Simulation summary

CaZn<sub>4</sub>Ge<sub>3</sub> [P4/mmm, No. 123], point defect O<sub>i</sub><sup>0</sup>, 32 atoms per supercell by HSEsol (remark: doubtful) -> density of states within about 0.4 eV of the Fermi energy 0.165 states/eV per atom
1T-platinum ditelluride, point defect Ga<sub>Pt</sub>, site fraction 1/9 by r²SCAN -> density of states within about 0.4 eV of the Fermi energy 0.342 states/eV per atom